Task: estimate the HSE06 on r2SCAN geometries result for an H atom (neighbours In at 1.85 Å (which has 4 O); nearest O at 2.52 and 2.60 Å) at an O vacancy holding one H (charge +1; as H on metal; the missing O was bonded to 3 Ga; nearest metals Ga at 1.6 Å, Ga at 2.1 Å, Ga at 2.7 Å, Ga at 2.8 Å and In at 3.3 Å) in a-InGaZnO₄ (cooling rate 3 K/ps) (remark: such values missed their lab check, which had only other elements; a learned potential made the glass; includes a lasting rearrangement of the glass).
Answer: ²H quadrupole coupling constant C_Q 0.037 MHz and electric-field-gradient (EFG) asymmetry η 0.36